DFT results

Within rev-vdW-DF2+SOC, RbMnP (P4/nmm, #129) is found to have a magnetic moment of 0.00 μB per atom.